Calculated properties

- rhombohedral Al4CdP4Te [R3m]: MACE-MPA-0 (machine-learned potential) G_Hill 27.45 GPa, isotropic Young's modulus in the Voigt–Reuss–Hill (VRH) scheme 73.83 GPa, stiffness matrix element C11 123.8 GPa, stiffness matrix element C12 56.30 GPa, stiffness matrix element C13 51.42 GPa, stiffness matrix element C33 150.3 GPa
- hexagonal AgZrSi [P-6m2]: DFT-r2SCAN formation enthalpy -0.34 eV per atom